We ran PBE0@PBE on the wurtzite AlP(11-20) surface (15.5 Å film) and found that its valence band maximum below the vacuum level is 6.51 eV.
When the Co2Fe3(010) surface (space group Fmmm, #69) (7.9 Å film) is calculated with DFT-PBEsol (remark: doubtful), the DOS near EF (about ±0.2 eV) is 0.834 states/eV per atom and the spin polarization ratio near the Fermi energy is -60.23 %.
We ran WC on the (11-20) surface of MgZnO2 (space group R3m) (8.2 Å film) and found that its electron affinity is 3.75 eV.
We ran rev-vdW-DF2 on Ge2SSe (space group P21/m, #11) and found that its electron effective mass m* is 0.25 m₀.
When Ba2O6RuZr (space group C2/m, #12) is calculated with DFT-r2SCAN, the net magnetic moment μ is 0.20 μB/atom.
When PbTe3Zr (space group R3m, #160) is calculated with rev-vdW-DF2, the a is 4.095 angstrom and the c-axis length is 33.28 angstrom.
We ran DFT-PBE on the InN3Ti2(10-10) surface (space group P-3m1, #164) (8.0 Å film) and found that its E_vac − EF is 3.64 eV.
When CdHg2Te5Zn2 (space group Imm2, #44) is calculated with Stillinger-Weber (force field), the atomic volume is 31.5 Å³ per atom.
When the AuORb(110) surface (space group I4/mmm, #139) (7.0 Å film) is calculated with DFT-PBEsol, the valence band maximum below the vacuum level is 3.29 eV.
We ran PBE+D3(BJ) on a two-dimensional crystal of PtS2Se2Sn (space group Pm, #6) (3 layers) and found that its calculated band gap Eg is 0.57 eV.
When Mo3V (space group Cmmm, #65) is calculated with PET-OMAD-S (machine-learned potential), the bulk elastic modulus is 239 GPa.
When In2Al3As5 (space group Imm2) is calculated with DFT-PBEsol, the E_form is -0.33 eV atom⁻¹.